Simulation summary

According to r2SCAN-L, Co1 Cu3 Pt2 (Pmmm) (+1.5% biaxial strain parallel to (001), zero out-of-plane strain) has a net magnetization of 0.40 μ_B/atom.
According to r2SCAN, BaMnFeP2O8 (R3) (remark: not the ground state; doubtful: two programs disagree under PBEsol) has a net magnetization of 0.69 μ_B/atom.
At the MS1 level, Co1 Fe1 Sn2 Zr2 (P42<sub>1</sub>2) shows a net magnetization of 0.37 μ_B/atom.
At the HSE06 level, UPd2Al3 (P6/mmm) (remark: not the ground state) shows a net magnetization of 0.43 μ_B/atom.
According to HSE06, F6 In1 Ru1 (R-3m) (remark: not the ground state) has a net magnetization of 0.38 μ_B/atom.
At the PBEsol level, LiFeC2O6 (R-3) (remark: not the ground state) shows a net magnetization of 0.50 μ_B/atom.
At the SOGGA level, Au2 Ti1 (I4/mmm) (+1.5% biaxial strain parallel to (110), zero out-of-plane strain) shows a net magnetization of 0.10 μ_B/atom.
At the PBEsol level, Al1 Nd1 Si2 (P-3m1) shows a net magnetization of 0.85 μ_B/atom.